First-principles data

The reaction O-SiH(NMe2)2* + O3 → O-SiH(NMe2)(NMeCH2-OOOH)* (oxidant's insertion; following O-H* + SiH(NMe2)3 → O-SiH(NMe2)2* + HNMe2; the grafted Si is bonded to one O of the surface) on α-cristobalite SiO2(101) surface with a single-silanol density of 4.9 nm⁻² (in-plane supercell area 1.63 nm²) was studied in HSE06-D3(BJ)//r2SCAN+rVV10 with a ωB97M-V cluster correction (remark: not checked against measurements; a higher saddle may lie on the way; one determinant describes ozone poorly; the saddle covers only a later part of the step; the saddle may be that of another motion), where its reaction barrier referenced to the starting point of the path equals -0.10 eV, its E_a,rev equals 0.97 eV and its overall energy barrier (largest rise from any state to a later one) equals 0.00 eV.

Within transition-state theory on HSE06-D3(BJ)//r2SCAN+rVV10, MoO2Cl2 adsorbed on a full inhibitor layer of benzenethiol (bound by PhSH + OH* → C6H5S* + H2O; 2.7 per nm²), less one molecule per cell, on non-crystalline Al2O3 with 7.2 surface OH groups per square nanometer (1.11 nm² slab cell, gas phase at 10 Pa) (remark: not checked against measurements; one patch of a glass that a learned potential made; the slab has a lower form; with estimated vibrations) is found to have a log10 of the equilibrium site occupancy (fraction of sites) by the intact molecule at 400 °C, neglecting reactions of -3.6.

Within transition-state theory on rev-vdW-DF2//r2SCAN+rVV10, the reaction N-H* + HfCp2Me2 → N-Hf(C5H5)2Me* + CH4 (HfCp2Me2 = bis(cyclopentadienyl)dimethylhafnium) on AlN(0001) with θ(NH2) = 0.75 and θ(NH3) = 0.25 per top-layer Al atom (1.00 nm² slab cell, gas phase at 10 Pa) (remark: this method missed its lab check on sticking probabilities; a higher saddle may lie on the way; an approximate top, which may be no true saddle; the polar slab has an unscreened field; the saddle may be that of another motion; with estimated vibrations) is found to have an activation energy of the reaction from the adsorbed state, from the local Arrhenius slope at 250 °C of 2.17 eV, a log k (base 10, k in s⁻¹) for the surface reaction from the adsorbed state at 250 °C of -8.9, a common logarithm of the rate coefficient for the reverse process (per second) at 250 °C of -4.6 and a base-10 logarithm of the reactive sticking coefficient, 250 °C of -21.6.

heavily gallium-doped 4H-SiC (P6_3mc) with 1.56% carbon-site substitution (7.6×10²⁰ cm⁻³) (periodic array of neutral dopants, site beside 4 Si (hexagonal), at the undoped r2SCAN lattice, a competing form, moved to the site beside 4 Si (quasi-cubic), site symmetry 3m) was studied in DFT-r2SCAN (remark: not checked against measurements), where its energy above the ground-state defect configuration with 3m site symmetry equals 0.01 eV, its ⟨d_NN⟩ around Ga equals 2.165 Å, its minimum nearest-neighbor bond length d_min of Ga equals 2.140 Å, its maximum nearest-neighbour distance of Ga equals 2.173 Å, its off-site displacement of the gallium atom equals 0.04 Å and its total spin moment per impurity equals 1 μB.

the gas-phase oxidative addition Rh(C2H4)2(acac) + NH3 → RhH(C2H4)2(acac)(NH2) (acac: acetylacetonate) was studied in transition-state theory with Eckart tunneling on PBE0-D3(BJ)//ωB97X-D3(BJ) (remark: the same calculation in ωB97M-V missed its lab check on rates; may be far slower at low pressure), where its log₁₀ of the second-order rate constant (cm³ molecule⁻¹ s⁻¹) in the infinite-pressure limit at 100 °C equals -35.2, its log₁₀ of the second-order rate constant (cm³ molecule⁻¹ s⁻¹) in the infinite-pressure limit at 200 °C equals -30.5, its log₁₀ of the second-order rate constant (cm³ molecule⁻¹ s⁻¹) in the infinite-pressure limit at 300 °C equals -27.4 and its log₁₀ of the second-order rate constant (cm³ molecule⁻¹ s⁻¹) in the infinite-pressure limit at 400 °C equals -25.1.

gaseous Si(tBu)F2 (name: (tert-butyl)difluorosilicon) was studied in binary-encounter-Bethe (BEB) theory on Hartree-Fock orbitals with an ωB97M-V threshold (remark: not checked against measurements), where its total electron impact ionisation cross-section at 70 eV equals 14.3 Å², its total electron impact ionisation cross-section at 100 eV equals 14.3 Å², its total electron impact ionisation cross-section at 200 eV equals 11.8 Å², its total electron impact ionisation cross-section at 500 eV equals 7.12 Å² and its total electron impact ionisation cross-section at 1000 eV equals 4.37 Å².

Within harmonic transition-state theory on r2SCAN+rVV10//rev-vdW-DF2, the dissociation step SiH3SiHSiH3(a) → SiH3SiH(a) + SiH3(a) on the Si-terminated (10-11) slab of hexagonal MoSi2 (remark: the same calculation in rev-vdW-DF2 missed its lab check on barriers; a lower path, on which other bonds change too, may exist; the barrier may be far too high, as the path may not begin at the reactant's lowest pose) is found to have a log10(k_1/s⁻¹), forward step, T = 200 °C of 6.6, a log10(k_1/s⁻¹), forward step, T = 300 °C of 7.6 and a log10(k_1/s⁻¹), forward step, T = 400 °C of 8.2.

Within ωB97M-V/C-PCM//B3LYP-D4, Si-O bond cleavage in Si(OH)3-OH by HF2⁻ in aqueous solution (1 further explicit water, etchant at 1 mol/L, associative path) (remark: this method missed its lab check; with so few waters the separated reactants lie too high, so the etchant seems too reactive) is found to have a Gibbs free energy of the reactant complex relative to the separated reactants at 25 °C of 4.9 kJ mol⁻¹, a Gibbs energy of activation Δ‡G for TS1 measured from the isolated reactants (formation of the Si-F bond, 25 °C) of 37.6 kJ mol⁻¹, a free energy of the adduct intermediate relative to the isolated reactants at 25 °C of 22.9 kJ mol⁻¹, a Gibbs free energy of TS2 (Si–O bond cleavage with H transfer) relative to the separated reactants at 25 °C of 29.1 kJ mol⁻¹ and a Gibbs free energy of the product complex relative to the separated reactants at 25 °C of -3.5 kJ mol⁻¹.

Within binary-encounter-Bethe (BEB) theory on Hartree-Fock orbitals with an ωB97M-V threshold, gaseous GeMe(OH) (name: hydroxo(methyl)germanium) (remark: not checked against measurements) is found to have a total electron impact ionisation cross-section at 10 eV of 0.284 Å², a total electron impact ionisation cross-section at 12 eV of 0.732 Å², a total electron impact ionisation cross-section at 15 eV of 1.49 Å², a total electron impact ionisation cross-section at 20 eV of 3.34 Å², a total electron impact ionisation cross-section at 30 eV of 5.90 Å² and a total electron impact ionisation cross-section at 50 eV of 7.88 Å².

The reaction S(g) → S(surface) on Ir(111) surface carrying 7.9 adsorbed sulfur atoms per nm², with no termination before adsorption (0.76 nm² slab cell) was studied in rev-vdW-DF2//r2SCAN+rVV10 (remark: r2SCAN+rVV10 missed its lab check), where its average reaction energy from zero to this coverage equals -4.86 eV.

Within DFT-HSE06, a Ta_i center in TiZrPb2O6 in R3m (remark: the guest may have taken a host atom's site; this charge state isn't settled) is found to have a shortest Ta–O bond length, q = +5 of 1.91 Å, a shortest Ta–O bond length, q = +4 of 1.91 Å and a shortest Ta–O bond length, q = +3 of 1.90 Å.

Within r2SCAN-D4/SMD//B3LYP-D4, the aqueous cleavage of the Ge-O bond of Ge(OH)3-OSiH3 (a cluster model of SiGe's oxide) by HF (3 further explicit waters, etchant at 1 mol/L, associative path) (remark: this method missed its lab check; the change with temperature is unreliable) is found to have a log10(k_Eyring/s⁻¹) per bond at 80 °C with 1 mol/L etchant of 7.4.

the reaction SiCl* + H* → HCl* + Si* on Ru/Si-terminated CsCl-type RuSi(110) was studied in harmonic transition-state theory on r2SCAN+rVV10//rev-vdW-DF2 (remark: the same calculation in rev-vdW-DF2 missed its lab check on barriers), where its log10 of the forward reaction rate per site in s⁻¹ at unit coverages and 200 °C equals -5.7, its log10 of the forward reaction rate per site in s⁻¹ at unit coverages and 300 °C equals -2.4, its log10 of the forward reaction rate per site in s⁻¹ at unit coverages and 400 °C equals -0.1 and its 300 °C reverse rate constant per site at unit coverages, log10(k/s⁻¹) equals 10.9.

Within r2SCAN+rVV10, a free-standing (100) film of 12 cation layers cut from monoclinic (P21/c) HfO2 (bare) (remark: not checked against measurements) is found to have a vertical distance from cation layer 1 to cation layer 2, counted from the surface and averaged over the upper and lower faces of 2.189 Å, a vertical distance from cation layer 2 to cation layer 3, counted from the surface and averaged over the upper and lower faces of 2.786 Å, a vertical distance from cation layer 3 to cation layer 4, counted from the surface and averaged over the upper and lower faces of 2.237 Å, a vertical distance from cation layer 4 to cation layer 5, counted from the surface and averaged over the upper and lower faces of 2.782 Å, a vertical distance from cation layer 5 to cation layer 6, counted from the surface and averaged over the upper and lower faces of 2.239 Å and a vertical distance from cation layer 6 to cation layer 7, counted from the surface and averaged over the upper and lower faces of 2.781 Å.

A full inhibitor layer of 1,3-diisopropylimidazol-2-ylidene (bound by IiPr → C9H15N2* + ½ H2) on bare molybdenum(110) (1.54 nm² periodic slab, molecular surface concentration 2.0 nm⁻²) was studied in rev-vdW-DF2//r2SCAN+rVV10 (remark: r2SCAN+rVV10 missed its lab check on layers' densities and losses), where its mean energy of reaction per molecule equals -2.69 eV and its ΔE for re-adding the most weakly bound molecule to the layer equals -2.12 eV.

Within r2SCAN (VASP), N_C at a triple Shockley stacking fault (3SSF) of type (5,3) on (0001) in SiC in P6_3mc (polytype 4H, Zhdanov numbers along the outward normal of the Si face, net charge +1) is found to have a Bader charge of N at the site nearest the fault plane of -2.3 e, a minimum N–Si separation for the site nearest the fault plane of 1.908 Å, an off-site shift Δr(N) at the site closest to the fault of 0.00 Å, a net atomic charge of N from Bader analysis, far from the fault of -2.3 e, a smallest nitrogen–silicon separation well away from the fault of 1.908 Å and a distance of the N atom from its ideal site in the bulk-like region far from the fault of 0.00 Å.

Within r2SCAN ΔSCF, the Pt_Si–H_i center in Si (charge +1, atom: Si with 1 H at 1.75 Å, 3 Si at 2.32 to 2.37 Å and 1 Pt at 2.42 Å, 1.8 Å from the defect) (remark: such values missed their lab check; one k-point can split like atoms by about 0.3 eV; the frozen core may make Si's shifts 10 to 20% too large) is found to have a Si 2p initial-state CLS vs. defect-free bulk of 0.75 eV.

Within r2SCAN+rVV10//rev-vdW-DF2, adsorbed RhCl on Rh(111) with preadsorbed O at 6.0 atoms/nm² (slab cell with a surface area of 1.01 nm²) (remark: the same calculation in rev-vdW-DF2 missed its lab check on clean surfaces; the slab's lower magnetic state isn't used) is found to have an E_f [reference phases: Rh(s), HCl(g), H2(g)] of 0.25 eV and an adsorption energy penalty vs. the clean surface (positive = weaker binding) of 0.15 eV.

Within RPBE-D3//r2SCAN+rVV10, NH3 on the bare In0.5Ga0.5As(110) surface (molecularly adsorbed at 0.69 per nm²) (remark: the same calculation in r2SCAN+rVV10 missed its lab check; the alloy is an ordered stand-in) is found to have a binding energy to the surface (negative if bound) of -1.03 eV.

Within RPBE-D3//r2SCAN+rVV10, HfCl4 adsorbate on NH2/NH-terminated β-Si3N4(0001) (6.0 NH2 nm⁻², 6.0 NH nm⁻²) (molecularly adsorbed at 0.67 per nm²) (remark: not checked against measurements) is found to have a binding energy to the surface (negative if bound) of -1.24 eV.

Within HSE06 (relaxed in HSE06), substitutional N at the O site in a-InGaZnO with In:Ga:Zn = 4:1:1 (original O-site coordination: 1 Ga + 3 In at 2.07, 2.18, 2.19 and 2.20 Å, respectively) (remark: a learned potential made the glass; not checked against measurements, and a related check on crystals missed; the RPA puts such levels lower in energy; one site in one model) is found to have a (+1/-1) defect level below the bottom of the conduction band of 0.50 eV.

the metathesis reaction BF3 + AlCl3 → BClF2 + AlCl2F in the gas phase was studied in collision-limit rate theory on ωB97M-V//ωB97X-D3(BJ) (remark: not checked against measurements; no saddle was found, and the real rate may be far lower), where its log10 of the upper-bound bimolecular rate constant in cm³/(molecule·s) at 100 °C (high-pressure limit) equals -14.1, its log10 of the upper-bound bimolecular rate constant in cm³/(molecule·s) at 200 °C (high-pressure limit) equals -12.9, its log10 of the upper-bound bimolecular rate constant in cm³/(molecule·s) at 300 °C (high-pressure limit) equals -12.1 and its log10 of the upper-bound bimolecular rate constant in cm³/(molecule·s) at 400 °C (high-pressure limit) equals -11.5.

the aqueous-phase ligand substitution step [Co(H2O)6]²⁺ + C3H4N2 ⇄ [Co(C3H4N2)(H2O)5]²⁺ + H2O (ligand, in any protonation state: imidazole) was studied in PBE0-D3(BJ)/SMD//B3LYP-D4 with no outer waters (remark: the same calculation in ωB97M-V/SMD missed its lab check; the method's mean absolute error on like measurements is 8.8 log units), where its common logarithm of the equilibrium binding constant at 25 °C equals 4.1.

the gas-phase dissociative ionization e⁻ + LuMe2 → LuMe⁺ + CH3 + 2 e⁻ was studied in r2SCAN-D4//ωB97X-D3(BJ) (remark: not checked against measurements), where its minimum energy thermochemically required for the reaction at 0 K equals 8.59 eV.